Relaxed structures from a DFT study of the reaction Ge-S + HCl → Ge-Cl + H-S of one molecule with one Ge-S bond in amorphous GeS2

They can include metastable forms, forms that only their symmetry keeps from distorting, and reference structures, such as a clean host or a free molecule. Many lattices were held, and may come from another functional. Learned potentials proposed many of the starting structures, and made any amorphous part.

A cell of the film after the gas was taken out (34 Ge and 68 S atoms), relaxed in r2SCAN+rVV10:
102
Lattice="14.9965 0.2922 0.1177 0.3114 13.8391 -0.1146 0.1406 -0.1104 13.7035" pbc="T T T"
S 11.889 0.32 0.176
S 3.322 3.677 0.42
Ge 11.648 5.258 0.369
Ge 1.729 1.669 0.531
S 12.517 10.398 0.454
S 1.512 9.997 0.632
S 6.197 5.582 0.769
S 8.511 1.941 0.884
S 3.197 13.869 1.139
S 9.621 5.522 1.198
Ge 12.305 12.381 1.376
Ge 14.931 4.853 1.479
Ge 10.331 0.901 1.661
S 15.052 2.66 1.907
Ge 4.816 4.364 2.018
S 4.981 8.928 2.044
Ge 9.286 3.576 2.202
S 12.951 5.503 2.183
Ge 6.01 7.014 2.511
S 14.256 12.635 2.459
S 10.414 12.725 2.508
S 1.43 5.641 2.619
S 6.076 12.289 2.706
S 5.142 2.3 2.783
S 8.386 9.326 2.848
S 14.181 8.833 2.873
S 11.039 2.509 3.045
Ge 6.357 10.173 3.284
S 7.898 7.496 3.645
S 4.593 5.761 3.725
S 7.984 4.34 3.828
Ge 14.201 10.875 3.826
Ge 0.28 7.025 3.963
Ge 6.676 2.643 4.373
S 7.847 0.767 4.546
Ge 6.569 13.072 4.749
S 0.965 11.124 4.916
S 12.256 11.08 4.863
S 12.068 7.249 5.205
S 1.974 7.671 5.257
S 13.833 6.32 5.529
S 6.033 10.051 5.505
S 4.673 13.701 5.745
S 7.523 11.415 5.899
S 1.315 1.324 6.228
Ge 12.306 9.283 6.172
S 5.894 3.362 6.337
Ge 0.998 9.382 6.286
S 12.853 2.537 6.603
S 9.459 3.061 6.552
S 10.339 9.822 7.082
S 2.785 4.525 7.195
S 14.092 9.279 7.545
Ge 7.547 2.608 7.631
S 9.298 6.322 7.607
Ge 14.544 1.584 7.732
S 2.525 10.193 7.662
Ge 11.06 2.312 7.891
Ge 2.225 2.479 7.911
Ge 5.084 0.051 7.98
S 14.412 13.28 8.059
S 7.276 0.467 8.158
S 10.478 0.271 8.486
Ge 9.811 8.278 8.567
S 4.56 7.243 8.833
S 5.328 11.969 9.004
S 3.87 1.537 9.11
Ge 2.997 5.667 9.092
S 0.425 2.54 9.233
Ge 2.839 8.623 9.211
Ge 9.248 5.034 9.421
S 1.258 7.042 9.408
S 7.879 8.871 9.464
Ge 12.651 13.499 9.468
S 7.459 3.718 9.562
S 11.219 3.879 9.572
S 11.58 7.996 9.876
S 12.368 11.474 10.219
Ge 14.77 11.214 10.283
S 8.662 12.305 10.737
S 12.937 1.38 10.81
S 3.283 4.194 10.752
S 3.042 9.99 10.958
Ge 6.411 12.451 10.965
Ge 8.236 10.174 11.247
S 9.01 5.858 11.48
Ge 10.898 2.303 11.571
Ge 10.51 7.494 11.741
S 14.844 8.926 11.916
S 5.375 0.359 12.14
S 1.806 1.331 12.108
S 6.201 10.481 12.066
S 15.025 12.528 12.286
Ge 2.012 8.74 12.476
Ge 3.498 13.218 12.455
Ge 2.549 5.11 12.662
S 9.543 9.221 12.766
S 0.358 4.916 12.865
S 3.48 7.098 12.926
S 12.451 3.389 12.99
S 12.214 7.085 13.075
Ge 14.726 10.681 13.388
